Simulation summary

1. the gas-phase dissociative ionization e⁻ + Hf(OH) → Hf + OH⁺ + 2 e⁻: ωB97M-V//ωB97X-D3(BJ) (remark: not checked against measurements; an atom's spin-orbit lowering may be too small) thermochemical threshold energy at 0 K 18.61 eV
2. gas-phase ion-pair formation e⁻ + Zr(MeCp)Me(OMe) → ZrMe(OMe)⁺ + MeCp⁻ + e⁻: r2SCAN-D4//ωB97X-D3(BJ) (remark: not checked against measurements) thermochemical threshold energy at 0 K 8.74 eV
3. gas-phase dissociative electron attachment e⁻ + GeF(dmamp) → GeF⁻ + dmamp, dmamp: 1-dimethylamino-2-methyl-2-propoxo: r2SCAN-D4//ωB97X-D3(BJ) (remark: not checked against measurements) thermochemical threshold energy at 0 K 3.32 eV
4. the gas-phase dissociative electron attachment e⁻ + IrCl2Br2 → IrClBr2 + Cl⁻: ωB97M-V//ωB97X-D3(BJ) (remark: not checked against measurements; a ground state's spin is unsure) thermochemical threshold energy at 0 K -1.40 eV
5. gas-phase dissociative electron attachment e⁻ + NiCp2 → NiCp + Cp⁻: ωB97M-V//ωB97X-D3(BJ) (remark: not checked against measurements) thermochemical threshold energy at 0 K 1.60 eV
6. the gas-phase dissociative ionization e⁻ + Mg(OMe) → Mg + OCH3⁺ (rearranged) + 2 e⁻: PBE0-D3(BJ)//ωB97X-D3(BJ) (remark: not checked against measurements) thermochemical threshold energy at 0 K 9.75 eV
7. the gas-phase dissociative ionization e⁻ + MeNHNH2 → CH3NNH2 + H⁺ + 2 e⁻, parent molecule: methylhydrazine: B2GP-PLYP-D3(BJ)//ωB97X-D3(BJ) (remark: this method's mean absolute error is over its lab check's limit) thermochemical threshold energy at 0 K 16.80 eV
8. gas-phase dissociative ionization e⁻ + IrCp(CO)(NCMe) → IrCp(CO) + MeCN⁺ + 2 e⁻, NCMe: acetonitrile: ωB97M-V//ωB97X-D3(BJ) (remark: not checked against measurements; a ground state's spin is unsure) thermochemical threshold energy at 0 K 13.44 eV
9. the gas-phase ion-pair formation e⁻ + ReS3 → ReS2⁺ + S⁻ + e⁻: CCSD(T)//ωB97X-D3(BJ) (remark: not checked against measurements; some of this molecule's thresholds have a large triples correction; a ground state's spin is unsure) thermochemical threshold energy at 0 K 11.24 eV
10. e + TiF3Cl → F + TiF2Cl+ + 2e (dissociative ionization, gas phase): PBE0-D3(BJ)//ωB97X-D3(BJ) (remark: not checked against measurements) thermochemical threshold energy at 0 K 14.72 eV
11. dissociative electron attachment to gas-phase Zr(NCO)4 forming NCO⁻ and Zr(NCO)3: ωB97M-V//ωB97X-D3(BJ) (remark: not checked against measurements) thermochemical threshold energy at 0 K 1.61 eV
12. the gas-phase dissociative electron attachment e⁻ + n-C3F7I → n-C3F7 + I⁻, parent molecule: heptafluoro-1-iodopropane: B2GP-PLYP-D3(BJ)//ωB97X-D3(BJ) (remark: not checked against measurements) thermochemical threshold energy at 0 K -0.81 eV
13. gas-phase ion-pair formation e⁻ + GeCl4(NHMe2) → GeCl3(NHMe2)⁺ + Cl⁻ + e⁻: ωB97M-V//ωB97X-D3(BJ) (remark: not checked against measurements) thermochemical threshold energy at 0 K 5.79 eV
14. process MgH(g) + e⁻ → Mg(g) + H⁺(g) + 2e⁻: r2SCAN-D4//ωB97X-D3(BJ) (remark: not checked against measurements) thermochemical threshold energy at 0 K 15.13 eV
15. dissociative electron ionisation of isolated Bi(NH2)2 (products: Bi(NH2), NH2⁺, 2 e⁻): B2GP-PLYP-D3(BJ)//ωB97X-D3(BJ) (remark: not checked against measurements) thermochemical threshold energy at 0 K 13.02 eV
16. gas-phase dissociative ionization e⁻ + SnMe3(NSi2H6) → SnMe3⁺ + NSi2H6 + 2 e⁻: B2GP-PLYP-D3(BJ)//ωB97X-D3(BJ) (remark: not checked against measurements) thermochemical threshold energy at 0 K 10.18 eV
17. gas-phase EI fragmentation pathway CF3OCH3 + e⁻ → [CF3]⁺ + OCH3 + 2e⁻, parent molecule: methyl trifluoromethyl ether: PBE0-D3(BJ)//ωB97X-D3(BJ) thermochemical threshold energy at 0 K 13.29 eV
18. the gas-phase dissociative electron attachment e⁻ + Ru(CO)(CNMe) → Ru(CO)⁻ + CNMe, CNMe: methyl isocyanide: PBE0-D3(BJ)//ωB97X-D3(BJ) (remark: not checked against measurements; a ground state's spin is unsure) thermochemical threshold energy at 0 K 0.82 eV
19. gas-phase dissociative electron attachment e⁻ + n-C4F9 → 1-C4F8⁻ + F, parent molecule: nonafluorobutyl radical: B2GP-PLYP-D3(BJ)//ωB97X-D3(BJ) (remark: not checked against measurements) thermochemical threshold energy at 0 K 2.02 eV
20. dissociative electron attachment to gas-phase CH3CHF yielding H⁻ and CH3CF, parent molecule: 1-fluoroethyl radical: r2SCAN-D4//ωB97X-D3(BJ) (remark: not checked against measurements) thermochemical threshold energy at 0 K 3.32 eV
21. gas-phase ion-pair formation e⁻ + IrMe(CO)3 → Ir(CO)3⁻ + CH3⁺ + e⁻: B2GP-PLYP-D3(BJ)//ωB97X-D3(BJ) (remark: not checked against measurements) thermochemical threshold energy at 0 K 9.82 eV
22. dissociative electron attachment to gas-phase Y(SiH3)3 forming SiH3⁻ and Y(SiH3)2: ωB97M-V//ωB97X-D3(BJ) (remark: not checked against measurements) thermochemical threshold energy at 0 K 1.04 eV
23. gas-phase ion-pair formation e⁻ + SnCl3(acac) → SnCl3⁻ + acac⁺ (rearranged) + e⁻, acac: acetylacetonato: B2GP-PLYP-D3(BJ)//ωB97X-D3(BJ) (remark: not checked against measurements) thermochemical threshold energy at 0 K 7.40 eV
24. O⁺ fragment ion production via e⁻ + TeO(OH)2 → Te(OH)2 + O⁺ + 2e⁻ in the gas phase: PBE0-D3(BJ)//ωB97X-D3(BJ) (remark: not checked against measurements) thermochemical threshold energy at 0 K 17.88 eV
25. gas-phase dissociative electron attachment e⁻ + SiH2Et → SiHEt⁻ + H: PBE0-D3(BJ)//ωB97X-D3(BJ) (remark: not checked against measurements) thermochemical threshold energy at 0 K 2.05 eV
26. gas-phase dissociative electron attachment e⁻ + Ta(tBu)F4 → Ta(tBu)F3 + F⁻: ωB97M-V//ωB97X-D3(BJ) (remark: not checked against measurements) thermochemical threshold energy at 0 K 2.73 eV
27. gas-phase dissociative ionization e⁻ + SiMeCl2 → SiCl2 + CH3⁺ + 2 e⁻: B2GP-PLYP-D3(BJ)//ωB97X-D3(BJ) (remark: not checked against measurements) thermochemical threshold energy at 0 K 11.80 eV
28. gas-phase dissociative ionization e⁻ + GaH2(NHMe) → GaH2⁺ + NHMe + 2 e⁻: r2SCAN-D4//ωB97X-D3(BJ) (remark: not checked against measurements) thermochemical threshold energy at 0 K 10.64 eV
29. gas-phase dissociative electron attachment e⁻ + SnMe3(NC4H8) → SnMe3⁻ + NC4H8, ligand: pyrrolidino: r2SCAN-D4//ωB97X-D3(BJ) (remark: not checked against measurements) thermochemical threshold energy at 0 K 0.87 eV
30. the gas-phase dissociative ionization e⁻ + Mg(NH2)(NEtMe) → Mg(NH2)⁺ + NEtMe + 2 e⁻: PBE0-D3(BJ)//ωB97X-D3(BJ) (remark: not checked against measurements) thermochemical threshold energy at 0 K 9.96 eV
31. gas-phase ion-pair formation e⁻ + BH2Me → BHMe⁺ + H⁻ + e⁻: r2SCAN-D4//ωB97X-D3(BJ) (remark: not checked against measurements) thermochemical threshold energy at 0 K 10.67 eV
32. formation of [SiH]⁻ together with rearranged [NiPr2]⁺ by electron impact on SiH(NiPr2)(g): ωB97M-V//ωB97X-D3(BJ) (remark: not checked against measurements) thermochemical threshold energy at 0 K 8.02 eV